Computed values

Calculations on Cu2P7 (space group C2/m) with r²SCAN yield an energy separation ΔE to the next valence band of 0.16 eV.
With r2SCAN+rVV10, we obtain for C2H5O5P (space group P2_12_12_1) an energy separation ΔE to the next valence band of 0.00 eV.
Calculations on ZnNa3K3F8 (space group R-3m) with r²SCAN yield an energy separation ΔE to the next valence band of 0.00 eV.
With r2SCAN+rVV10, we obtain for C18H18N8Pd (space group P-1) an energy separation ΔE to the next valence band of 0.22 eV.
Calculations on SrCa2S3 (space group P-3m1) with r²SCAN yield an energy separation ΔE to the next valence band of 0.00 eV.
With r2SCAN+rVV10, we obtain for AuCuCs2Cl6 (space group I4/mmm) an energy separation ΔE to the next valence band of 0.81 eV.
With r²SCAN, we obtain for SnP4O12 (space group Pbcn) an energy separation ΔE to the next valence band of 0.00 eV.
With r²SCAN, we obtain for Dion–Jacobson layered perovskite Nb3Ca2RbO10 an energy separation ΔE to the next valence band of 0.00 eV.
With r²SCAN, we obtain for Be2SrH6 (space group C2/m) an energy separation ΔE to the next valence band of 0.48 eV.
With r²SCAN, we obtain for NdPm2SmN4 (space group P2/m) an energy separation ΔE to the next valence band of 0.00 eV.
With r²SCAN, we obtain for Hf2Sr2BaO7 (space group I4/mmm) an energy separation ΔE to the next valence band of 0.00 eV.
With r²SCAN, we obtain for K2AgAcF8 (space group P-1) an energy separation ΔE to the next valence band of 0.10 eV.
With r²SCAN, we obtain for KAcS2O8 (space group P-1) an energy separation ΔE to the next valence band of 0.03 eV.
With r²SCAN, we obtain for PbBaCs2F6 (space group Fm-3m) an energy separation ΔE to the next valence band of 2.08 eV.
With r2SCAN+rVV10, we obtain for AlNaRb2P2 (space group Ibam) an energy separation ΔE to the next valence band of 0.23 eV.
With r²SCAN, we obtain for Ca3Cs2F8 (space group C2/m) an energy separation ΔE to the next valence band of 0.01 eV.
With r2SCAN+rVV10, we obtain for C46H26Cl6 (space group P-1) an energy separation ΔE to the next valence band of 0.97 eV.
With r2SCAN+rVV10, we obtain for CsPHS3 (space group Cm) an energy separation ΔE to the next valence band of 0.43 eV.
With r²SCAN, we obtain for HfCdLi2F8 (space group I-4) an energy separation ΔE to the next valence band of 0.00 eV.
With r2SCAN+rVV10, we obtain for CeSrLi2Cl8 (space group P2/m) an energy separation ΔE to the next valence band of 0.15 eV.
With r²SCAN, we obtain for Pt2CaSr7O12 (space group R32) an energy separation ΔE to the next valence band of 0.05 eV.
Calculations on Er2Cs3Br9 (space group R-3c) with r2SCAN+rVV10 yield an energy separation ΔE to the next valence band of 0.06 eV.
Calculations on Ta3TeI3Br4 (space group P3m1) with r2SCAN+rVV10 yield an energy separation ΔE to the next valence band of 0.00 eV.
With r²SCAN, we obtain for V3Bi3Sr2O14 (space group P-1) an energy separation ΔE to the next valence band of 0.03 eV.